Simulation summary

## F at the Σ17 (530)[001] symmetric tilt grain boundary in bcc W, one solute atom per 0.88 nm²
r2SCAN results
remark: only its sign was checked against measurements; a lower, rearranged form isn't counted
Rice-Wang change in the work of separation per solute atom (negative if embrittling) (solute at its most stable site on either fracture surface): -4.00 eV
change in the work of separation per area (solute at its most stable site on either fracture surface): -0.73 J/m²

## interstitial C at the coincidence interface of Al3Sc(111) with N-terminated wurtzite AlN(000-1), one solute atom per 1.16 nm², matched at 4:13 surface cells, rotated by 13.9°, AlN strained by 3.2% and 3.2%
RPBE results
remark: the same calculation in r2SCAN missed its lab check; an idealized interface, with no sites tried inside the AlN; the conductor would break within itself first; the fracture surfaces are metastable
Rice-Wang change in the work of separation per solute atom (negative if embrittling) (solute on the Al3Sc fracture surface): 0.29 eV

## Cu substituting for Si at the coincidence interface of tetragonal MoSi₂(110) with O-terminated α-quartz SiO₂(0001), one solute atom per 1.59 nm², with SiO₂ strained 4.4% and 4% to fit a 9:7 surface-cell match at 19° rotation
r2SCAN results
remark: this method missed its lab check; an idealized interface, with no sites tried inside the SiO2; the partner has distorted; the fracture surfaces are metastable; the conductor would break within itself first; the bare oxygen-rich face may have a lower form
Rice-Wang change in the work of separation per solute atom (negative if embrittling) (solute on the MoSi2 fracture surface): -1.07 eV
change in the work of separation per area (solute on the MoSi2 fracture surface): -0.11 J/m²

## Si substituting for Al at the coincidence interface of Al3Sc(111) with Si-terminated 3C-SiC(111), one solute atom per 1.16 nm², with SiC strained 4.1% and 4.1% to fit a 4:13 surface-cell match at 13.9° rotation
PBEsol results
remark: the same calculation in r2SCAN missed its lab check; an idealized interface, with no sites tried inside the SiC; the conductor would break within itself first; includes a transfer of charge that parted faces wouldn't have
Rice-Wang change in the work of separation per solute atom (negative if embrittling) (solute on the SiC fracture surface): 0.30 eV

## substitutional P on Sc sites at the Al₃Sc(111)/TaN(0001) interface (WC-type TaN, Ta-terminated), one solute atom per 0.87 nm², with TaN strained -1.6% and -1.6% to fit a 1:4 surface-cell match at 0° rotation
r2SCAN results
remark: this method missed its lab check; an idealized interface, with no sites tried inside the TaN; the host has moments that may be an artifact; the conductor would break within itself first
Rice-Wang change in the work of separation per solute atom (negative if embrittling) (solute on the Al3Sc fracture surface): 0.15 eV
change in the work of separation per area (solute on the Al3Sc fracture surface): 0.03 J/m²

## Ti at the Σ13 (510)[001] symmetric tilt grain boundary in fcc Al, one solute atom per 1.22 nm²
RPBE results
remark: only its sign in r2SCAN was checked against measurements; may depend on the cell's size
Rice-Wang change in the work of separation per solute atom (negative if embrittling) (solute at its most stable site on either fracture surface): 0.31 eV

## W on the Al site at the Σ11 (113)[11̄0] symmetric tilt grain boundary in L1_2 Al₃Sc, one solute per 1.11 nm² of boundary area
r2SCAN results
remark: not checked against measurements
Rice-Wang change in the work of separation per solute atom (negative if embrittling) (solute left where the cleavage finds it): 0.85 eV
change in the work of separation per area (solute left where the cleavage finds it): 0.12 J/m²
free-surface segregation energy from a substitutional site in bulk Al3Sc (negative if bound) (solute left where the cleavage finds it): 0.68 eV

## chromium segregated at the Mo(001)∥TiN(001) coincidence interface, one solute atom per 0.79 nm², with TiN strained -0.7% and -0.7% to fit a 8:9 surface-cell match at 45° rotation
PBEsol results
remark: the same calculation in r2SCAN missed its lab check; an idealized interface, with no sites tried inside the TiN
Rice-Wang change in the work of separation per solute atom (negative if embrittling) (solute on the Mo fracture surface): 0.66 eV

## interstitial C at the Si-terminated CoSi₂(111)/Ta-terminated WC-type TaN(0001) coincidence interface, one solute atom per 0.86 nm², with TaN strained -2.2% and -2.2% to fit a 7:12 surface-cell match at 10.9° rotation
r2SCAN results
remark: this method missed its lab check; an idealized interface, with no sites tried inside the TaN; it's nearly two separate defects in one place; the conductor would break within itself first
Rice-Wang change in the work of separation per solute atom (negative if embrittling) (solute on the CoSi2 fracture surface): 0.75 eV
change in the work of separation per area (solute on the CoSi2 fracture surface): 0.14 J/m²

## Nb at the fcc Rh Σ5 (210)[001] symmetric tilt GB, one solute per 0.81 nm² of boundary area
PBEsol results
remark: only its sign in r2SCAN was checked against measurements
Rice-Wang change in the work of separation per solute atom (negative if embrittling) (solute at its most stable site on either fracture surface): -0.12 eV

## Cu substituting for Al at the coincidence interface of NiAl(110) with bcc Ta(110), one solute atom per 0.70 nm², matched at 2:3 surface cells, rotated by 0°, Ta strained by 0.1% and 0.1%
PBEsol results
remark: the same calculation in r2SCAN missed its lab check; an idealized interface, with no sites tried inside the Ta; the conductor would break within itself first
Rice-Wang change in the work of separation per solute atom (negative if embrittling) (solute on the NiAl fracture surface): 0.22 eV

## Ti_Ni substitutional defect at the Σ5 (210)[001] symmetric tilt GB in NiSi₂ (fluorite), one solute per 1.30 nm² of boundary area
PBEsol results
remark: not checked against measurements; the cut leaves faces that lie above the crystal's plain ones
Rice-Wang change in the work of separation per solute atom (negative if embrittling) (solute left where the cleavage finds it): 0.31 eV

## Hf solute at the Σ7(213̄0)[0001] STGB in hcp Ru, one solute per 0.61 nm² of boundary area
r2SCAN results
remark: only its sign was checked against measurements; the host has moments that may be an artifact
Rice-Wang change in the work of separation per solute atom (negative if embrittling) (solute left where the cleavage finds it): 0.66 eV
change in the work of separation per area (solute left where the cleavage finds it): 0.17 J/m²

## Ni at a Σ = 5 (001) twist boundary in bcc Mo, one solute per 0.99 nm² of boundary area
PBEsol results
remark: only its sign in r2SCAN was checked against measurements
Rice-Wang change in the work of separation per solute atom (negative if embrittling) (solute at its most stable site on either fracture surface): -0.45 eV

## substitutional W on a Si site at the C54 TiSi₂(001)/bcc Ta(110) coincidence interface, interfacial solute concentration 1 atom per 1.18 nm², surface meshes matched 6:15, azimuthal rotation 10.7°, epitaxial strains in Ta of 1.6% and 0.2%, Miller indices for a < b < c
r2SCAN results
remark: this method missed its lab check; an idealized interface, with no sites tried inside the Ta; the conductor would break within itself first
Rice-Wang change in the work of separation per solute atom (negative if embrittling) (solute on the Ta fracture surface): 2.22 eV
change in the work of separation per area (solute on the Ta fracture surface): 0.30 J/m²

## Ru-doped Rh(111)/bilayer graphene coincidence interface, one solute per 0.81 nm² of interface, 13:16 surface-cell match, rotation angle 13.9°, graphene under -1.6% and -1.6% in-plane strain
RPBE+D4 results
remark: the same calculation in r2SCAN missed its lab check; an idealized interface, with no sites tried inside the graphene; its dispersion energy is unsure; its electronic state is unsure
Rice-Wang change in the work of separation per solute atom (negative if embrittling) (solute on the Rh fracture surface): 0.02 eV

## Zn_Ir at the Σ5 (310)[001] STGB of CsCl-type IrAl, one solute per 0.85 nm² of boundary area
RPBE results
remark: not checked against measurements
Rice-Wang change in the work of separation per solute atom (negative if embrittling) (solute at its most stable site on either fracture surface): -0.96 eV

## Ta on Si sites at the (211) twin boundary in C11b WSi₂, one solute per 0.85 nm² of boundary area
RPBE results
remark: not checked against measurements
Rice-Wang change in the work of separation per solute atom (negative if embrittling) (solute at its most stable site on either fracture surface): 0.59 eV

## Au at a Σ = 13 (320)[001] symmetric tilt GB in face-centred cubic Cu, one solute per 0.69 nm² of boundary area
PBEsol results
remark: only its sign in r2SCAN was checked against measurements
Rice-Wang change in the work of separation per solute atom (negative if embrittling) (solute at its most stable site on either fracture surface): 0.05 eV

## Ag at the coincidence interface of Ru(0001) with N-terminated TiN(111), one solute atom per 1.01 nm², matched at 16:13 surface cells, rotated by 13.9°, TiN strained by 0.3% and 0.3%
r2SCAN results
remark: this method missed its lab check; an idealized interface, with no sites tried inside the TiN
Rice-Wang change in the work of separation per solute atom (negative if embrittling) (solute on the TiN fracture surface): -0.72 eV
change in the work of separation per area (solute on the TiN fracture surface): -0.11 J/m²

## interfacial Ru in the Rh(111)/N-TiN(111) coincidence interface (N-terminated TiN), one solute atom per 1.00 nm², with TiN strained -0.4% and -0.4% to fit a 16:13 surface-cell match at 13.9° rotation
PBEsol results
remark: the same calculation in r2SCAN missed its lab check; an idealized interface, with no sites tried inside the TiN
Rice-Wang change in the work of separation per solute atom (negative if embrittling) (solute on the Rh fracture surface): 0.02 eV

## O interstitial at the metastable configuration of the coincidence-lattice interface between Al-terminated θ-CuAl₂(001) and N-terminated WC-type TaN(0001), one solute atom per 1.08 nm², with TaN strained 0.1% and -3.7% to fit a 3:15 surface-cell match at 15° rotation
RPBE results
remark: the same calculation in r2SCAN missed its lab check; an idealized interface, with no sites tried inside the TaN; the clean interface may be only metastable; a lower structure may exist; the fracture surfaces are metastable; the conductor would break within itself first
Rice-Wang change in the work of separation per solute atom (negative if embrittling) (solute on the CuAl2 fracture surface): 0.11 eV